r²SCAN shifted to the HSE06 gap gives Ba2SrB6O12 (space group R-3c) a static index of refraction (electronic only) of 1.63, a high-frequency relative permittivity of 2.64, a real refractive index (589 nm) of 1.64, a Δn(λ → ∞) of 0.081, a birefringence at 589 nm of 0.085 and a reciprocal dispersive power of 69. r²SCAN+U shifted to the HSE06 gap predicts that tetragonal CaMg30CoO32 (space group P4/mmm) has a static index of refraction (electronic only) of 1.70, a high-frequency relative permittivity of 2.89, a real refractive index (589 nm) of 1.72, a Δn(λ → ∞) of 0.003, a birefringence at 589 nm of 0.003 and a reciprocal dispersive power of 65. r²SCAN+rVV10 shifted to the HSE06 gap predicts that monoclinic C6H14N8NiO2 (space group P2_1/c) has a static index of refraction (electronic only) of 1.84, a high-frequency relative permittivity of 3.37, a real refractive index (589 nm) of 1.92, a Δn(λ → ∞) of 0.486, a birefringence at 589 nm of 0.600 and a reciprocal dispersive power of 11. r²SCAN+rVV10 shifted to the HSE06 gap predicts that tetragonal Ba4Sb2O (space group I4mm) has a static index of refraction (electronic only) of 2.82, a high-frequency relative permittivity of 7.98, a real refractive index (589 nm) of 3.41, a Δn(λ → ∞) of 0.043, a birefringence at 589 nm of 0.571 and an optical absorption edge at 1 μm⁻¹ (direct transitions only) of 1.19 eV. r²SCAN shifted to the HSE06 gap predicts that CaGaNbO5 (space group C2/c) has a static index of refraction (electronic only) of 1.99, a high-frequency relative permittivity of 3.96, a real refractive index (589 nm) of 2.04, a Δn(λ → ∞) of 0.031, a birefringence at 589 nm of 0.042 and a reciprocal dispersive power of 28. r²SCAN shifted to the HSE06 gap predicts that rhombohedral AuSiAs (space group R3m) has a static index of refraction (electronic only) of 3.27, a high-frequency relative permittivity of 10.7, a real refractive index (589 nm) of 3.99, a Δn(λ → ∞) of 0.289, a birefringence at 589 nm of 0.134 and an optical absorption edge at 1 μm⁻¹ (direct transitions only) of 1.97 eV. r²SCAN+rVV10 shifted to the HSE06 gap predicts that triclinic SeF (space group P1) has a static index of refraction (electronic only) of 2.18, a high-frequency relative permittivity of 4.77, a real refractive index (589 nm) of 2.39, a Δn(λ → ∞) of 0.481, a birefringence at 589 nm of 0.648 and an optical absorption edge at 1 μm⁻¹ (direct transitions only) of 2.52 eV. r²SCAN+rVV10 shifted to the HSE06 gap gives orthorhombic C12H12Br2CdN4O6 (space group Fdd2) a static index of refraction (electronic only) of 1.87, a high-frequency relative permittivity of 3.51, a real refractive index (589 nm) of 1.99, a Δn(λ → ∞) of 0.341, a birefringence at 589 nm of 0.465 and a reciprocal dispersive power of 7.7.